First-principles data

tetragonal As4CdGeIn2 (I-42m), C at the As position (C_{As}) by r2SCAN+rVV10 with HSE06 band edges → ε(-/0) − Ev 0.02 eV, Ec − ε(-/0) 0.45 eV